Simulation summary

Formula	Symmetry	System	Method	Bulk modulus [GPa]
MnFe$_{2}$PtPd$_{2}$	P4mm	-	MACE-MPA-0 (machine-learned potential)	165
CoPd4In	Cmmm	on the lattice of AuPd4In	r2SCAN meta-GGA	116
TiMoCo$_{5}$Pt	Pmm2	-	r2SCAN meta-GGA	263
SrAuBi	P-6m2	-	PET-MAD-S 1.6 (machine-learned potential)	47